crystal & symmetry & system & method & result \\
\hline
W$_3$TaC$_2$ & P6$_3$/mmc, #194 & at 12 GPa & PBEsol & lattice constant a 2.967 Å; lattice constant c 19.33 Å; density 17.05 g/cm³; mean distance to the nearest neighbour 2.229 Å; shortest distance from C to its first shell of neighbours 2.077 Å; longest distance from C to its first shell of neighbours 2.152 Å \\
NbTaN & Cm, #8 & (001)-plane biaxial strain: +1.6% & PBEsol & lattice constant a 5.345 Å; lattice constant b 9.260 Å; lattice constant c 4.867 Å; density 11.91 g/cm³; mean distance to the nearest neighbour 2.151 Å; shortest distance from Ta to its first shell of neighbours 2.142 Å \\
MoReS2Te2 & P3m1 & +0.8% uniaxial strain along [0001] & PBE+D3(BJ) & lattice constant a 3.279 Å; lattice constant c 12.98 Å; density 8.265 g/cm³; mean distance to the nearest neighbour 2.506 Å; shortest distance from Re to its first shell of neighbours 2.362 Å; longest distance from Re to its first shell of neighbours 2.362 Å \\
SnSi$_4$C$_3$Ge$_2$ & P3m1, #156 & - & rVV10 & lattice constant a 3.164 Å; lattice constant c 17.72 Å; density 4.456 g/cm³; mean distance to the nearest neighbour 2.118 Å \\